Computed values

PBEsol on r²SCAN geometries gives calcium diffusing by the vacancy mechanism in TiSi2 (Fddd, orthorhombic) (substitutional on the Si site, paired with V_Si, lattice parameters a < b < c) (remark: the same calculation in r2SCAN missed its lab check) an activation energy for diffusion with a frozen-in vacancy concentration of 0.39 eV.

PBEsol on r²SCAN geometries gives antimony diffusing by the vacancy mechanism in TiAlN2 (I4_1/amd, tetragonal) (ordered compound, not a random alloy, X_N–V_N pair (X = migrating atom)) (remark: the same calculation in r2SCAN missed its lab check) an activation energy for diffusion with a frozen-in vacancy concentration of 2.59 eV.

optB86b-vdW on r²SCAN geometries gives Ag migration by the vacancy mechanism in TiSi (Pnma) (on Si's site, paired with a vacancy of Si, axes b < c < a) (remark: the same calculation in r2SCAN missed its lab check; an upper bound) an activation energy for diffusion with a frozen-in vacancy concentration of 2.80 eV.

optB86b-vdW on r²SCAN geometries predicts that cadmium diffusing by the vacancy mechanism in TaSi2 (P6_222, hexagonal) (substituting for Si, as a complex with a vacant Si site) (remark: the same calculation in r2SCAN missed its lab check) has an activation energy for diffusion with a frozen-in vacancy concentration of 0.80 eV.

PBEsol on r²SCAN geometries predicts that Zr migration by the vacancy mechanism in VN (P-6m2) (on V's site, paired with a vacancy of V) (remark: the same calculation in r2SCAN missed its lab check; a structure wasn't relaxed in its final electronic state) has an activation energy for diffusion with a frozen-in vacancy concentration of 2.01 eV.

PBEsol on r²SCAN geometries gives iron diffusing by the vacancy mechanism in Ni2Si (Pnma, orthorhombic) (substitutional on the Ni site, paired with a Ni vacancy, b < a < c setting) (remark: the same calculation in r2SCAN missed its lab check) an activation energy for diffusion with a frozen-in vacancy concentration of 1.33 eV.

r2SCAN meta-GGA gives Fe migration by the vacancy mechanism in Ti2N (P42/mnm) (on Ti's site, paired with a vacancy of Ti) (remark: this method missed its lab check) an activation energy for diffusion with a frozen-in vacancy concentration of 2.00 eV.

PBEsol on r²SCAN geometries predicts that silicon diffusing by the vacancy mechanism in Nb4N3 (I4/mmm, tetragonal) (substituting for Nb, as a complex with a vacant Nb site) (remark: the same calculation in r2SCAN missed its lab check) has an activation energy for diffusion with a frozen-in vacancy concentration of 3.38 eV.

optB86b-vdW on r²SCAN geometries gives calcium diffusing by the vacancy mechanism in Mo2C (Pbcn, orthorhombic) (Mo-site substitution plus Mo vacancy, a < c < b cell convention) (remark: the same calculation in r2SCAN missed its lab check) an activation energy for diffusion with a frozen-in vacancy concentration of 2.43 eV.

RPBE on r²SCAN geometries predicts that rhenium diffusing by the vacancy mechanism in IrAl (Pm-3m, cubic) (substituting for Ir, as a complex with a vacant Ir site) (remark: the same calculation in r2SCAN missed its lab check; may not be converged with the cell's size; an upper bound) has an activation energy for diffusion with a frozen-in vacancy concentration of 5.32 eV.

optB86b-vdW on r²SCAN geometries predicts that Ge migration by the vacancy mechanism in Ti5Si3 (P63/mcm) (starting from Ge on Ti's site and a vacancy of Ti, whose lowest pair has Ge moved to Si's site) (remark: the same calculation in r2SCAN missed its lab check; an upper bound) has an activation energy for diffusion with a frozen-in vacancy concentration of 2.03 eV.

r2SCAN meta-GGA predicts that scandium diffusing by the vacancy mechanism in TiC (Fm-3m, cubic) (substituting for Ti, as a complex with a vacant Ti site) (remark: this method missed its lab check; an upper bound; a lower path may be missing) has an activation energy for diffusion with a frozen-in vacancy concentration of 5.67 eV.